Calculated properties

Compound  Symmetry  System  Theory  Result  experiment
Zr₂CAs  P6₃/mmc, no. 194  same cell size and shape as Ti₂CAs  BEEF-vdW  density of states within about 0.2 eV of the Fermi energy 0.508 states/eV per atom  -
Cu₃VS₃Te  R3m, no. 160  -  DFT-PBEsol  reciprocal of the direction-averaged inverse hole effective mass 0.543 m0; G_VRH 27.97 GPa; VRH Young's modulus 70.17 GPa; single-crystal elastic constant C11 80.57 GPa; single-crystal elastic constant C12 26.71 GPa  -
Sc2B  P-3m1  -  rVV10  mean atomic volume 19.4 Å3/atom  -
Ga₂PAs  Pmc2₁, no. 26  -  DFT-PBEsol  theoretical smallest direct gap 0.913 eV  GaP0.5As0.5 (alloy, F-43m): smallest direct gap 2.04 eV (polycrystal, 1e+17 carriers per cm³, 300 K, electroreflectance)